Simulation summary

* alpha-Ga2O3 (space group R-3c), +2.4% biaxial strain in the (10-10) plane: DFT (PBEsol) calculated band gap 2.30 eV [measured: unstrained Ga2O3 (α, corundum, R-3c): band gap 5.1 eV]
* cubic PtHf₃ (space group Pm3̄n, no. 223), at the lattice parameters of Ti₃Pt: DFT (r2SCAN) calculated band gap 0.00 eV